Calculated properties

1. wurtzite GaN [P63mc], Ca on Ga's site next to Mg on Ga's site, charge -1, spin 1/2, about Cs symmetry: r2SCAN on HSE06 geometries total spin population on the Ca atoms 0.04 electrons, total spin population on the Ga atoms -0.02 electrons, total spin population on the Mg atoms 0.00 electrons, total spin population on the N atoms 0.97 electrons